Formula  Symmetry  System  experiment  Functional  Remark  Result
the gas-phase dissociative ionization e⁻ + HfCp(NH2) → Hf(NH2)⁺ + Cp + 2 e⁻  -  -  -  PBE0-D3(BJ)//ωB97X-D3(BJ)  not checked against measurements  thermochemical threshold energy at 0 K 10.57 eV
gas-phase ligand exchange Mo(CH2CHCH2)Cp(CO)2 + AlH3 → MoH(CH2CHCH2)(CO)2 + AlH2Cp  -  -  -  r2SCAN-D4//ωB97X-D3(BJ)  not checked against measurements  transition-state enthalpy at 298 K (relative to the separated reactants, singlet path, step 1 of 2) 41.5 kJ/mol
C4H6NO4(1−) (solvent: water)  -  singlet, protonated at amine N; ligand, in any protonation state: iminodiacetate  -  B3LYP-D4/C-PCM with no outer waters  -  highest harmonic wavenumber 3431 cm-1
H3O⁺-assisted cleavage of the Si–N bond by HF in water for the Si(NH2)3-NHBH2 cluster model of SiBN  -  explicit solvation by 3 extra waters, 1 molar etchant in preassociated form, associative channel  -  LC-ωPBE-D3(BJ)/SMD//B3LYP-D4  this method missed its lab check; the change with temperature is unreliable; probably overstates the barrier, as another protonated group would leave first; ωB97M-V's Si-N barriers are far below those from measured etch rates  log10 of the Eyring rate per bond in s⁻¹ (80 °C, 1 mol/L of preassociated etchant) -4.6
diamond cubic Si  Fd-3m  Ta at an interstitial site (Ta_i), minimum-energy configuration at every charge state  Si (Fd-3m): defect level above the valence band = 0.24 eV (for Ta, double donor, interstitial)  r²SCAN  the spin is unsure  transition level above valence band (+2/+1) 0.03 eV; pressure coefficient of the transition level's height above the valence band (+2/+1) -15 meV/GPa; pressure coefficient of the transition level's depth below the conduction band (+2/+1) -2 meV/GPa
gaseous bis(hexafluoroacetylacetonato)palladium (Pd(hfac)2)  -  Pd atom (bonded to 4 O), molecule in isolation  -  PBEsol ΔSCF on r2SCAN+rVV10 geometries  its lab check passed, but lacked some of these elements; its calibration, in a metal, may not carry over; functionals disagree widely; less sure for a transition metal in a compound  core-level Pd 3d5/2 binding energy (from the vacuum level, calibrated to one measured line) 344.57 eV
melt-quenched amorphous InGaZnO4 (quench rate 3 K/ps)  -  Ga atom (bonded to 4 O; 3.87 Å from the defect) at an O vacancy (charge 0; the missing O was bonded to 2 In, 1 Ga and 1 Zn; nearest metals Zn at 1.5 Å, In at 1.9 Å, Ga at 2.1 Å, In at 3.0 Å and Ga at 3.6 Å)  -  HSE06 on r2SCAN geometries  such values missed their lab check; a learned potential made the glass; includes a lasting rearrangement of the glass  quadrupole coupling C_Q of ⁷¹Ga 32.3 MHz
atomic Si on the Cu(111) surface  -  2.0 Si atoms/nm², most stable site  -  RPBE on rescaled rev-vdW-DF2 geometries  the same calculation in rev-vdW-DF2 missed its lab check on pure metals  adsorption energy (Si taken from solid Si, negative if exothermic) 0.71 eV
benzene adsorbed on bare Ir(111)  -  intact molecule, surface coverage 0.98 nm^-2  -  vdW-DF2  -  shortest bond from adsorbate C to surface Ir 2.27 Å
bare TiN(100) versus amorphous SiO2 with 4.1 OH per nm²  -  initial uptake of tricarbonyl(trimethylenemethane)ruthenium after the inhibitor butanal (100 Pa; a layer with a one-molecule gap in each cell wherever it stays), precursor at 10 Pa  -  transition-state theory on optB88-vdW//r2SCAN+rVV10 (no better than guessing on published processes)  r2SCAN+rVV10 missed its lab check on sticking probabilities; first steps on ideal surfaces, not a film's selectivity; one patch of a glass that a learned potential made; the reference surface relaxed to a lower form; the slab has a lower form; this approach missed its lab check on selectivity; uptake on TiN(100) is rough  log10 of the uptake rate on TiN(100) over that on SiO2 (150 °C) -21.2
(0001) surface of β-Si3N4 with 6.0 OH and 6.0 NH groups per square nanometre  -  reaction O-H* + HfCp(NMe2)3 → O-Hf(C5H5)(NMe2)2* + HNMe2 (HfCp(NMe2)3 = (cyclopentadienyl)tris(dimethylamido)hafnium), 1.50 nm² surface unit cell, gas-phase pressure of 10 Pa  -  transition-state theory on HSE06-D3(BJ)//r2SCAN+rVV10  r2SCAN+rVV10 missed its lab check on sticking probabilities; an upper limit; no saddle was found; the slab has a lower form  log10 of the reaction probability per collision (250 °C) 0.0
surface reaction CH3C(CH)OH_ads → CH3C(CH)O_ads + H_ads on single-crystal Mo(110)  -  -  -  rev-vdW-DF2  not checked against measurements  reaction energy (each species adsorbed separately) -1.04 eV